With optB88-vdW on rev-vdW-DF2 geometries, we obtain for an ordered monolayer of the amine C18H39N (R-NH2 → RNH2*, R = octadecyl) on adsorbate-free Pt(111) surface (4.28 × 10¹⁴ molecules/cm², 2 per cell) (remark: not checked against measurements; noisy by about 0.05 eV) a φ (uncoated substrate) of 5.98 eV.
With BEEF-vdW on rev-vdW-DF2 geometries, we obtain for an ordered monolayer of the amine C10H6F17N (R-NH2 → RNH2*, R = 1H,1H,2H,2H-perfluorodecyl) on adsorbate-free Ir(111) surface (2.62 × 10¹⁴ molecules/cm², 1 per cell) (remark: not checked against measurements) a φ (uncoated substrate) of 5.72 eV.
Calculations on an ordered monolayer of the thiol C11H25NS (R-SH → RS* + ½ H2, R = 11-aminoundecyl) on adsorbate-free Mo(110) surface (4.09 × 10¹⁴ molecules/cm², 2 per cell) with optB88-vdW on rev-vdW-DF2 geometries (remark: not checked against measurements; noisy by about 0.05 eV) yield a φ (uncoated substrate) of 4.86 eV.
With optB88-vdW on rev-vdW-DF2 geometries, we obtain for an ordered monolayer of the phosphonic acid C8H19O3P (R-PO(OH)2 → RPO3H* + ½ H2, R = octyl) on adsorbate-free Cu(110) surface (3.72 × 10¹⁴ molecules/cm², 1 per cell) (remark: not checked against measurements; noisy by about 0.05 eV) a φ (uncoated substrate) of 4.77 eV.